{"compound": "monoclinic HfO2", "space_group": "P21/c", "system": "vanadium (V, which isn't a vacancy) on Hf's site, charge 0, spin 1/2, about C1 symmetry, nucleus: O with 3 Hf at 2.14 to 2.25 Å and 1 V at 2.18 Å, 2.18 Å from the atom with the most spin", "method": "HSE06", "principal component of A(¹⁷O) with the smallest absolute value [MHz]": -2.53, "intermediate-magnitude principal value of the ¹⁷O hyperfine tensor [MHz]": 3.29, "¹⁷O principal hyperfine coupling constant (largest in magnitude) [MHz]": 7.01, "core-polarization contribution to the ¹⁷O isotropic hyperfine coupling constant [MHz]": -0.52}
{"compound": "corundum (Al2O3)", "system": "Cl atom occupying an O lattice site adjacent to a Ga atom occupying an Al lattice site, charge 0, spin 1/2, about C1 symmetry, nucleus: O with 3 Al at 1.83 to 1.93 Å and 1 Ga at 1.98 Å, 1.98 Å from the atom with the most spin", "method": "HSE06", "remark": "this charge is never the stable one", "principal component of A(¹⁷O) with the smallest absolute value [MHz]": -115, "intermediate-magnitude principal value of the ¹⁷O hyperfine tensor [MHz]": -115, "¹⁷O principal hyperfine coupling constant (largest in magnitude) [MHz]": -164, "core-polarization contribution to the ¹⁷O isotropic hyperfine coupling constant [MHz]": 11.7}
{"compound": "HfZrO4", "space_group": "Pc", "system": "Mg atom occupying a Hf lattice site adjacent to a Ta atom occupying a Hf lattice site, polar orthorhombic phase, Hf and Zr in alternate (001) planes, charge -2, spin 1/2, about C1 symmetry, nucleus: O with 1 Ta at 2.05 Å, 1 Zr at 2.13 Å and 1 Hf at 2.16 Å, 2.05 Å from the atom with the most spin", "method": "HSE06", "principal component of A(¹⁷O) with the smallest absolute value [MHz]": -2.68, "intermediate-magnitude principal value of the ¹⁷O hyperfine tensor [MHz]": 6.82, "¹⁷O principal hyperfine coupling constant (largest in magnitude) [MHz]": 8.14, "core-polarization contribution to the ¹⁷O isotropic hyperfine coupling constant [MHz]": 0.76}
{"compound": "monoclinic ZrO2", "system": "Ga atom occupying a Zr lattice site, charge +2, spin 3/2, about C1 symmetry, nucleus: O with 1 Ga at 1.92 Å and 3 Zr at 2.22 to 2.47 Å, 3.25 Å from the atom with the most spin", "method": "HSE06", "remark": "a lower, rearranged state exists", "principal component of A(¹⁷O) with the smallest absolute value [MHz]": 0.12, "intermediate-magnitude principal value of the ¹⁷O hyperfine tensor [MHz]": -0.18, "¹⁷O principal hyperfine coupling constant (largest in magnitude) [MHz]": -8.71, "core-polarization contribution to the ¹⁷O isotropic hyperfine coupling constant [MHz]": 2.42}